Computed values

1. pristine TiN(100), reaction RuO4 → RuO3* + O* at a full inhibitor layer of benzaldehyde (bound by benzaldehyde → benzaldehyde*; 2.2 per nm²), less one molecule per cell,, 1.78 nm² supercell, gas pressure 10 Pa: transition-state theory on r2SCAN+rVV10 (remark: not checked against measurements; from a constrained structure, not a true saddle; its electronic state is in doubt; with estimated vibrations) log10 of the reaction probability per surface collision at 250 °C 0.0